HSE gives the (0 1 0) surface plane of monoclinic TaAs2 [No. 12] (8.4 Å film) a theoretical band-gap energy of 0.00 eV.
HSE predicts that the (0 0 1) surface plane of monoclinic MgRuO4 [No. 13] (10.1 Å film) (remark: doubtful) has a theoretical band-gap energy of 0.58 eV.
HSE predicts that the (1 0 0) surface plane of monoclinic PdAu2Sn6 [No. 12] (10.1 Å film) has a theoretical band-gap energy of 0.00 eV.
r²SCAN gives tetragonal Sc3RhAu2 [No. 123] a theoretical band-gap energy of 0.00 eV.
HSE predicts that rhombohedral BaPdInGa [No. 160] has a theoretical band-gap energy of 0.00 eV.
HSEsol predicts that a thin (001)-oriented layer of LaRuSn (about 10 Å thick (on the ordered crystal's own axes), with Ce for the outermost La) has a theoretical band-gap energy of 0.00 eV.
HLE16 gives tetragonal AgCuAl2S4 [No. 121] a theoretical band-gap energy of 2.67 eV.
LDA predicts that monoclinic Ag2In2STe3 [No. 5] has a theoretical band-gap energy of 0.00 eV.
SOGGA predicts that the (10-11) surface plane of rhombohedral Cu7Al6 [No. 166] (4.1 Å film) has a theoretical band-gap energy of 0.00 eV.
HSE gives Ba3Al2Ge4 [C2/m] a theoretical band-gap energy of 0.00 eV.
HSE predicts that triclinic Zn4Sn3GeN8 [No. 1] has a theoretical band-gap energy of 1.72 eV.
HISS predicts that the (11-20) surface of SrCa3Cu4 [P3m1] (4.2 Å film) has a theoretical band-gap energy of 0.00 eV.
GGA-PBEsol gives the (1 0 0) surface plane of tetragonal HgZn4Te5 [No. 119] (8.7 Å film) a theoretical band-gap energy of 1.29 eV.
HSE gives a thin (110)-oriented layer of TaNbWMo (about 9 Å thick, with Ru for the outermost Mo) a theoretical band-gap energy of 0.00 eV.
HISS predicts that the (0 0 1) surface plane of orthorhombic BiGaO3 [No. 54] (5.0 Å film) has a theoretical band-gap energy of 4.26 eV.
GW (G₀W₀@HSE06) gives orthorhombic AlGaSiO5 [No. 36] a theoretical band-gap energy of 7.28 eV.
HISS predicts that the (100) surface of Sn2Si5 [C2/m] (16.4 Å film, hydrogen-capped) has a theoretical band-gap energy of 1.17 eV.
HSE gives the (11-20) surface plane of rhombohedral RhPtCu2 [No. 160] (8.0 Å film) a theoretical band-gap energy of 0.00 eV.
r²SCAN+rVV10 gives corundum-type In2O3 [R-3c] a theoretical band-gap energy of 1.81 eV. Experiment gives it an optical gap of 3.7 eV (corundum (α)).
HSE predicts that orthorhombic Al2OSe2 [No. 44] has a theoretical band-gap energy of 4.21 eV.
r²SCAN gives the (1 1 0) surface plane of orthorhombic HfZn2Ga2 [No. 63] (7.6 Å film) a theoretical band-gap energy of 0.00 eV.
HSE gives tetragonal Ir5InGa4 [No. 123] a theoretical band-gap energy of 0.00 eV.
HSE gives the (0 0 1) surface plane of orthorhombic Fe2Pd6Au [No. 69] (11.7 Å film) a theoretical band-gap energy of 0.00 eV.
HISS gives tetragonal KLiS [No. 129] a theoretical band-gap energy of 4.67 eV.